At the vdW-DF2 level, SiMe3Cl adsorbed on bare Ru(0001) (coverage 0.99 per nm², intact) (remark: at best metastable, as a reacted form is lower in r2SCAN+rVV10) shows a shortest Cl(adsorbate)-Ru(surface) bond length of 2.86 angstrom.
According to r2SCAN+rVV10, the TiCl₄/RuAl(110) adsorption system with a bare substrate (non-dissociative adsorption, θ = 1.00 nm⁻²) (remark: partly dissociated, with a bond stretched by over 18%; at best metastable, as a reacted form is lower in r2SCAN+rVV10) has a shortest Cl(adsorbate)-Ru(surface) bond length of 2.50 angstrom, a shortest Ti(adsorbate)-Ru(surface) bond length of 2.12 angstrom and a largest change in Ti–Cl bond distance upon adsorption of 0.426 angstrom.